Calculated properties

[PET-MAD-S 1.6 (machine-learned potential)] thallium indium disulfide-II(112̄0), film thickness 5.8 Å: γ_surf = 0.5 J m⁻²
[RPBE] HfGa(112̄0) (space group No. 187), film thickness 9.4 Å: electronic density of states near the Fermi level (within about 0.2 eV) = 0.829 states/eV per atom
[PET-MAD-S 1.6+D3(BJ) (machine-learned potential)] Zn₆S₅Se (space group No. 156), v_S[0] (site 2 of 5), 36-site supercell, all Δμ = 0 relative to the elemental phases: energy of formation = 4.3 eV
[DFT (LDA)] 2H-aluminum phosphide(112̄0), film thickness 5.8 Å: electron affinity = 4.7 eV